Calculated properties

According to r2SCAN+rVV10, the band of the O-H stretch of weakly hydrogen-bonded OH bonded to Si (the higher in wavenumber of 2 such; 2 modes per cell) at the reacting site before the step O-H* + BCl3 → O-BCl2* + HCl on α-cristobalite SiO2(101) surface with 4.9 single silanol groups per nm² (simulation cell of 1.6 nm²) (remark: such values missed their lab check in r2SCAN+rVV10) has a mean harmonic wavenumber weighted by IR intensity of 3773 cm^-1 and a harmonic frequency with H replaced by D of 2747 cm^-1.

According to DFT-r2SCAN, a nearest-neighbor Si_Ge–Si_Ge pair in α-quartz GeO2 in P3121, #152 (charge 0, C1 symmetry, local vibrational mode: the 10th highest of 16, in a phonon gap) (remark: its lab check passed, but had no case like this) has a harm. freq. of 653 cm^-1 and a harmonic vibrational wavenumber with ³⁰Si substituted for ²⁸Si at both Si atoms of the defect of 645 cm^-1.

At the DFT-PBEsol level, the band of the Hf-Cl stretch of Cl bonded to Hf (3 modes per cell) at the reacting site before the step O-H* + O-HfCl3* → (O)2HfCl2* + HCl (earlier: HfCl4 binds at O-H and loses Cl as HCl) on (OH + H)/Si(100)-(2×1) with one pair on every dimer and all pairs oriented alike along the row (simulation cell of 1.2 nm²) shows a mean harmonic wavenumber weighted by IR intensity of 362 cm^-1.

According to r2SCAN+rVV10, the band of the antisymmetric La-O stretch of O bonded to three La and Mo (mixed with the bend of OH bonded to three La; skeletal bend at Mo bonded to Cl and four O; one mode per cell) at the reacting site after the step O-H* + MoO2Cl2 → O-MoO2Cl* + HCl on hydroxylated hexagonal La2O3(0001), with 10.0 OH per nm² (1.2 nm² cell) (remark: such values missed their lab check in r2SCAN+rVV10; one of several forms of this termination; the product may have lower forms; less sure, as it couples to atoms that were held) has a harm. freq. of 456 cm^-1.

At the DFT-PBEsol level, the band of the Si-N stretch of NH bonded to Hf and Si (one mode per cell) at the reacting site after the step N-Hf(NH2)(NEtMe)2* + NH3 → N-Hf(NH2)2(NEtMe)* + HNEtMe (earlier: Hf(NEtMe)4 binds at N-H and loses NEtMe as HNEtMe, then NH3 replaces the grafted group's NEtMe with NH2, releasing HNEtMe) on NH2/NH-terminated β-Si3N4(0001) (6.0 NH2 nm⁻², 6.0 NH nm⁻²) (simulation cell of 1.5 nm²) (remark: such values missed their lab check in r2SCAN+rVV10; the product may have lower forms) shows a harm. freq. of 861 cm^-1.

According to PBEsol at r2SCAN's lattice, a nearest-neighbor Si_Hf–Ga_Hf pair in ZrHfO4 in Pc, #7 (polar orthorhombic phase, Hf and Zr in alternate (001) planes, charge -1, C1 symmetry, local vibrational mode: the 2nd highest of 3, mainly a stretch of O-Si) (remark: its lab check passed, but had no case like this) has a harm. freq. of 852 cm^-1.

At the r2SCAN+rVV10 level, the band of the antisymmetric C-H stretch of CH3 bonded to N (2 modes per cell) at the reacting site before the step NMe2* → MeN=CH2* + H* (earlier: NMe2 is adsorbed alone) on bare ruthenium (0001) substrate (simulation cell of 1.0 nm²) (remark: such values missed their lab check in r2SCAN+rVV10) shows a mean harmonic wavenumber weighted by IR intensity of 3036 cm^-1, an anharmonic frequency (Morse estimate) of 2871 cm^-1 and a harmonic frequency with H replaced by D of 2251 cm^-1.

According to PBEsol at r2SCAN's lattice, Li on Ga's site next to P on N's site in wurtzite GaN in P63mc (charge -2, C3v symmetry, local vibrational mode: the 3rd highest of 7, mostly of atoms other than the defect's Li, 2-fold degenerate) (remark: may lie within the host's longitudinal optical band) has a harm. freq. of 729 cm^-1.

According to DFT-r2SCAN, a nearest-neighbor H_i–Nb_Hf pair in monoclinic HfO2 (charge -1, C1 symmetry, local vibrational mode: the 2nd highest of 3) has a harm. freq. of 1245 cm^-1 and a harmonic frequency with the defect's H replaced by D of 907 cm^-1.

According to r2SCAN+rVV10, the band of the skeletal bend at C bonded to three C and Ru (the higher in wavenumber of 2 such; one mode per cell) at the reacting site after the step Ru(dmbd)(CO)3 → Ru(dmbd)(CO)2* + CO (dmbd = 2,3-dimethylbutadiene) on hydroxylated (0001) surface of α-Al2O3 at a bridging OH coverage of 15.3 nm⁻² (simulation cell of 1.4 nm²) (remark: such values missed their lab check in r2SCAN+rVV10; the product may have lower forms) has a harm. freq. of 618 cm^-1.

According to DFT-r2SCAN, a nearest-neighbor N_Se–N_Se pair in 2H-WSe2 (2H polytype, at the measured lattice, charge 0, Cs symmetry, local vibrational mode: the 2nd highest of 8, shared by the defect's N and N) has a harm. freq. of 599 cm^-1 and a harmonic LVM frequency (defect nitrogen pair as ¹⁵N¹⁵N instead of ¹⁴N¹⁴N) of 580 cm^-1.

According to r2SCAN+rVV10, the band of the in-plane vibration of H bonded to three Mo (mixed with the up-and-down vibration of H bonded to three Mo; 2 modes per cell) at the reacting site after the step NH2* → NH* + H* (earlier: NH2 is adsorbed alone) on bare molybdenum (110) substrate (simulation cell of 1.1 nm²) (remark: such values missed their lab check in r2SCAN+rVV10; the product may have lower forms) has a mean harmonic wavenumber weighted by IR intensity of 788 cm^-1 and a harmonic frequency with H replaced by D of 557 cm^-1.